| Crystal | Space group | Functional | Result |
|---|---|---|---|
| CeUCl6 | P-6 | r2SCAN+U | energy above hull 0.0 meV/atom; density 4.64 g/cm³ |
| Sr3Y2PuN6 | C2/m | r²SCAN | energy above hull 8 meV/atom; cohesive energy 5.14 eV/atom; density 6.63 g/cm³; formation energy with spin-orbit coupling -1.377 eV/atom |
| SrCe3Ti4O12 | Pm, #6 | r2SCAN+U | energy above hull 7 meV/atom; density 6.02 g/cm³ |
| Y2Sc4C3S3 | C2/c, #15 | r²SCAN | energy above hull 47 meV/atom; cohesive energy 6.17 eV/atom; density 4.07 g/cm³ |